Compound, Symmetry, System, Theory, min. optical phonon freq. at Γ (imag. as negative) [cm-1]
ordered MgS₀.₂₅Te₀.₇₅, No. 115, "(001) biaxial strain, ε = -0.75%", PET-OMat-S (machine-learned potential), 44.32